Calculated properties

monoclinic HgMg5O6 [C2/m, No. 12] by HSE06 => calculated direct band gap 3.44 eV
Zn3BeS4 [R3m], interstitial Al by r²SCAN, against HSE06's band edges => donor transition level below the conduction band minimum 1.11 eV, acceptor level above the VBM 2.71 eV, energy separation between the deepest defect level and the nearest band edge 1.69 eV
Ca2MoO5 [C2], interstitial Co by the study of a defect in HSE06 (with r²SCAN's lattice and size correction) => donor ionisation energy E_C − E_D calculated with HSE06 1.22 eV, distance of the deepest charge transition level from the closer band edge, calculated with HSE06 1.81 eV
orthorhombic SnNi9Sr2 [Cmmm, No. 65] by r2SCAN => rigidity modulus 56 GPa, elastic modulus (E) 146 GPa